DFT results

Within r2SCAN, MgNiS₄ in No. 14 is found to have a spin polarisation of the current along its most favourable direction of 0.0 %, a maximum altermagnetic spin splitting of 0.00 eV, an average altermagnetic (AM) splitting of opposite-spin bands of 0.000 eV and an E(lowest non-altermagnetic order) − E(lowest altermagnetic order) of -47.6 meV per magnetic atom.
NiTeO₄ in No. 14 was studied in r2SCAN+U+rVV10, where its spin polarisation of the current along its most favourable direction equals 0.0 %, its maximum altermagnetic spin splitting equals 0.00 eV, its average altermagnetic (AM) splitting of opposite-spin bands equals 0.000 eV and its E(lowest non-altermagnetic order) − E(lowest altermagnetic order) equals -5.0 meV per magnetic atom.
CsCr2F6 in C2/m was studied in r2SCAN+U, where its spin polarisation of the current along its most favourable direction equals 0.0 %, its maximum altermagnetic spin splitting equals 0.00 eV, its average altermagnetic (AM) splitting of opposite-spin bands equals 0.000 eV and its E(lowest non-altermagnetic order) − E(lowest altermagnetic order) equals -8.2 meV per magnetic atom.
Lu₂Fe₂Ga₁₁ in No. 123 was studied in r2SCAN, where its spin polarisation of the current along its most favourable direction equals 0.0 %, its maximum altermagnetic spin splitting equals 0.00 eV, its average altermagnetic (AM) splitting of opposite-spin bands equals 0.000 eV and its E(lowest non-altermagnetic order) − E(lowest altermagnetic order) equals -16.2 meV per magnetic atom.
NbTcO₄ in No. 12 was studied in r2SCAN, where its spin polarisation of the current along its most favourable direction equals 0.0 %, its maximum altermagnetic spin splitting equals 0.00 eV and its average altermagnetic (AM) splitting of opposite-spin bands equals 0.000 eV.
Ca₂CrNbO₆ in No. 14 was studied in r2SCAN+U, where its spin polarisation of the current along its most favourable direction equals 0.0 %, its maximum altermagnetic spin splitting equals 0.00 eV, its average altermagnetic (AM) splitting of opposite-spin bands equals 0.000 eV and its E(lowest non-altermagnetic order) − E(lowest altermagnetic order) equals -0.3 meV per magnetic atom.
Within r2SCAN, iron(II) sulfide (FeS) in No. 136 is found to have a spin polarisation of the current along its most favourable direction of 29 %, a maximum altermagnetic spin splitting of 0.17 eV, an average altermagnetic (AM) splitting of opposite-spin bands of 0.029 eV and an E(lowest non-altermagnetic order) − E(lowest altermagnetic order) of 75.0 meV per magnetic atom.
KAgVF₇ in No. 74 was studied in r2SCAN+U, where its spin polarisation of the current along its most favourable direction equals 0.0 %, its maximum altermagnetic spin splitting equals 0.00 eV and its average altermagnetic (AM) splitting of opposite-spin bands equals 0.000 eV.
BaMnRuH₆ in No. 9 was studied in r2SCAN, where its spin polarisation of the current along its most favourable direction equals 0.0 %, its maximum altermagnetic spin splitting equals 0.00 eV, its average altermagnetic (AM) splitting of opposite-spin bands equals 0.000 eV and its E(lowest non-altermagnetic order) − E(lowest altermagnetic order) equals -13.3 meV per magnetic atom.
Within r2SCAN+rVV10, KOsO2F2 in I4/mcm is found to have a spin polarisation of the current along its most favourable direction of 0.0 %, a maximum altermagnetic spin splitting of 0.00 eV and an average altermagnetic (AM) splitting of opposite-spin bands of 0.000 eV.
KFeIrF₇ in No. 74 was studied in r2SCAN, where its spin polarisation of the current along its most favourable direction equals 0.0 %, its maximum altermagnetic spin splitting equals 0.00 eV, its average altermagnetic (AM) splitting of opposite-spin bands equals 0.000 eV and its E(lowest non-altermagnetic order) − E(lowest altermagnetic order) equals 0.0 meV per magnetic atom.
Within r2SCAN+U, manganese(III) fluoride (MnF₃) in No. 15 is found to have a spin polarisation of the current along its most favourable direction of 0.0 %, a maximum altermagnetic spin splitting of 0.00 eV, an average altermagnetic (AM) splitting of opposite-spin bands of 0.000 eV and an E(lowest non-altermagnetic order) − E(lowest altermagnetic order) of -57.4 meV per magnetic atom.
AlV₂O₄ in No. 141 was studied in r2SCAN+U, where its spin polarisation of the current along its most favourable direction equals 88 %, its maximum altermagnetic spin splitting equals 0.98 eV and its average altermagnetic (AM) splitting of opposite-spin bands equals 0.096 eV.
silver chromium diselenide (AgCrSe₂) in No. 186 was studied in r2SCAN, where its spin polarisation of the current along its most favourable direction equals 0.0 %, its maximum altermagnetic spin splitting equals 0.00 eV, its average altermagnetic (AM) splitting of opposite-spin bands equals 0.000 eV and its E(lowest non-altermagnetic order) − E(lowest altermagnetic order) equals 0.0 meV per magnetic atom.
Within r2SCAN+U, Rb₂NaCoF₆ in No. 225 is found to have a spin polarisation of the current along its most favourable direction of 0.0 %, a maximum altermagnetic spin splitting of 0.00 eV and an average altermagnetic (AM) splitting of opposite-spin bands of 0.000 eV.
manganese(II) oxide (MnO) in No. 136 was studied in r2SCAN+U, where its spin polarisation of the current along its most favourable direction equals 0.0 %, its maximum altermagnetic spin splitting equals 0.00 eV, its average altermagnetic (AM) splitting of opposite-spin bands equals 0.000 eV and its E(lowest non-altermagnetic order) − E(lowest altermagnetic order) equals -3.7 meV per magnetic atom.